| Compound | Symmetry | Method | Result |
|---|---|---|---|
| YbIr₆Si₄ | P6̄m2 | r²SCAN | nearest-neighbour Ir–Si distance 2.39 angstrom; nearest-neighbour Yb–Si distance 3.03 angstrom |
| Mg₃Ir₂Si | Fd3̄m | r²SCAN | Ir 5d partial density of states at the Fermi level per eV per Ir atom 0.39; Si 3p partial density of states at the Fermi level per eV per Si atom 0.36 |
| AgCu₃O₂ | R3̄m | r²SCAN | nearest-neighbour Cu–O distance 1.82 angstrom; nearest-neighbour Ag–O distance 2.24 angstrom |
| CaAu₃Ge | I4mm | r²SCAN | bulk resistivity times mean free path along the axis where the product is largest 15.1 ×10⁻¹⁶ Ω m² |
| Li₄CoSnO₆ | C2 | r2SCAN+U | modulus of the Co atomic spin moment with SO coupling 1.06 Bohr magnetons |
| Bi₂₅TiO₃₉ | P1 | r2SCAN+U | Bi 6s PDOS per atom integrated over occupied states 1.7; Bi 6s-band center vs. EF (occupied states) -11.13 eV; Bi 6p PDOS per atom integrated over occupied states 1.4; Bi 6p-band center vs. EF (occupied states) -6.19 eV; Ti 3d PDOS per atom integrated over occupied states 2.0; Ti 3d-band center vs. EF (occupied states) -5.45 eV |
| PaOSeCl | R3m | r2SCAN+rVV10 shifted to the HSE06 gap | index of refraction at 589 nm for light polarized perpendicular to the c-axis 3.24; index of refraction for c-polarized light (589 nm) 2.76 |
| Ca₃BiSb | Pmmn | HSE | calculated band gap Eg 1.03 eV |
| YAgGa₂ | Pnma | r²SCAN | G-modulus 53.8 GPa; Young's modulus 135 GPa; Poisson's ratio 0.25; density ρ 7.31 g/cc; bulk modulus (K) 89.8 GPa; elastic anisotropy index Aᵁ 0.19 |
| Au₅Zn₅Al | P1̄ | r²SCAN | Drude plasma frequency 5.83 eV; Fermi velocity vF (rms) 9.47 ×10⁵ m/s; ρ0λ product 14.5 ×10⁻¹⁶ Ω m²; smallest principal plasma frequency 4.99 eV; largest principal value of ωp 6.55 eV; ρλ product along the best axis 12.0 ×10⁻¹⁶ Ω m² |
| Rb4GeSe4 | P42/nmc | r2SCAN+rVV10 | calculated lowest direct bandgap 2.22 eV |
| MnRhPd6 | C2/m | r²SCAN | Drude plasma frequency 3.80 eV; Fermi velocity vF (rms) 2.96 ×10⁵ m/s; ρ0λ product 13.5 ×10⁻¹⁶ Ω m²; smallest principal plasma frequency 3.68 eV; largest principal value of ωp 3.90 eV; ρλ product along the best axis 12.5 ×10⁻¹⁶ Ω m² |
| NaPbMnCl₆ | C2 | r2SCAN+U+rVV10 | NV (300 K) 2.5e+19 per cm³; valence-band separation Ev1 − Ev2 within the VBM spin channel 0.32 eV; depth of the opposite-spin valence-band top below the VBM 0.18 eV |
| GdCmS₃ | Pnma | r²SCAN | Gd 5d PDOS per atom integrated over occupied states 1.8; Gd 4f PDOS per atom integrated over occupied states 7.1; occupied Gd 4f band center relative to the valence band maximum -4.27 eV; occupation number n_6d per Cm atom 1.9; occupation number n_5f per Cm atom 7.1; mean energy of filled Cm 5f states referenced to the top of the valence band -2.66 eV |
| YRh₂GaGe | I4mm | HSE | calculated band gap Eg 0.00 eV |
| Ba₂Ir₄Sn₃Sb | P4̄m2 | r²SCAN | Sn 5p PDOS per atom integrated over occupied states 2.8; Sn 5p-band center vs. EF (occupied states) -3.37 eV; Sb 5s PDOS per atom integrated over occupied states 1.6; Sb 5s-band center vs. EF (occupied states) -9.93 eV; Sb 5p PDOS per atom integrated over occupied states 3.4; Sb 5p-band center vs. EF (occupied states) -3.80 eV |